At the BEEF-vdW, on RPBE's structures level, a (001) slab of orthorhombic Ti₂Ni₃Cu₃ intermetallic (Pmm2, #25) (slab: large) shows a Cl adsorption energy (BEEF-vdW) of -1.60 eV, an adsorption energy ΔE_ads of OH calculated with the BEEF-vdW functional of -0.94 eV and a BEEF-vdW adsorption energy difference E_ads(Cl) − E_ads(OH) of -0.66 eV. At the BEEF-vdW, on RPBE's structures level, the (110) surface of CaYAl4 (F-43m) (slab: large) shows a Cl adsorption energy (BEEF-vdW) of -2.51 eV. At the BEEF-vdW, on RPBE's structures level, a (112) slab of orthorhombic YNiAl₄ intermetallic (Cmcm, #63) shows a Cl adsorption energy (BEEF-vdW) of -2.11 eV.